r2SCAN+rVV10 run on OH-terminated α-cristobalite SiO2(101) bearing 4.9 single Si–OH groups per square nanometer, C atom (in C4H12NOSi; bonded to 3 H and O) of the adsorbed product of the step O-SiMe2(NMe2)* + N2O → O-SiMe(NMe2)(OMe)* + N2 (earlier: SiMe2(NMe2)2 binds at O-H and loses NMe2 as HNMe2), coverage 0.61 per nm² (remark: the product may have lower forms) finished: d(C–H) = 1.09 angstrom, d(C–O) = 1.44 angstrom, perpendicular height above the outermost heavy atom of the adsorbate-free substrate = 1.3 angstrom